Calculated properties

With RPBE on rescaled rev-vdW-DF2 geometries, we obtain for O at a subsurface interstitial site of Cu(111) (5 O adatoms per cell (9.9 nm⁻²), the most weakly bound one moved to its preferred subsurface site no deeper than 2.15 Å while the rest remain adsorbed) (remark: the same calculation in rev-vdW-DF2 missed its lab check on pure metals; the layer reconstructs the surface, and other reconstructions may be lower; a host atom moved far off its site; metastable, as a structure with a displaced host atom lies lower; reference state: metastable, as a structure with a displaced host atom lies over 1 eV lower) an energy referenced to oxygen adsorbed on the surface of -0.56 eV.

With r2SCAN+rVV10 on rescaled rev-vdW-DF2 geometries, we obtain for O at a subsurface interstitial site of Rh(100) (3 O adatoms per cell (5.2 nm⁻²), the most weakly bound one moved to its preferred subsurface site no deeper than 2.15 Å while the rest remain adsorbed) (remark: the same calculation in rev-vdW-DF2 missed its lab check on pure metals) an energy referenced to oxygen adsorbed on the surface of 1.34 eV.